Calculated properties

formula & space group & system & functional & remark & result \\
\hline
w-aluminum nitride & - & S-Ge pair ($\mathrm{S_{N}}$–$\mathrm{Ge_{Al}}$), charge -1, spin 1/2, about Cs symmetry, nucleus: Al with 4 N at 1.89 to 1.92 Å and 1 Ge at 2.58 Å, 2.58 Å from the atom with the most spin, mean of 2 alike & PBEsol on HSE06 geometries & the isotropic part lacks core polarization & isotropic ²⁷Al hyperfine coupling a 11.0 MHz; axial ²⁷Al hyperfine coupling b (A∥ = a + 2b) 5.48 MHz \\
theta-Al2O3 & C2/m & interstitial Pt, in the lowest form on its migration path & hybrid DFT (HSE06) & not checked against measurements & lowest principal value of the elastic dipole (positive if it expands the crystal) (charge 0) 16.6 eV; middle principal value of the elastic dipole (positive if it expands the crystal) (charge 0) 25.5 eV; highest principal value of the elastic dipole (positive if it expands the crystal) (charge 0) 31.7 eV \\